C₅Nb₂V₂W (space group No. 166), -2% biaxial strain in the (0001) plane by DFT-PBEsol => theoretical bandgap energy 0.00 eV
Al₃Ti (space group No. 25) by DFT-r2SCAN => theoretical bandgap energy 0.00 eV; vs measured: Al3Ti (phase not stated): band gap = 0 eV (metallic, no gap)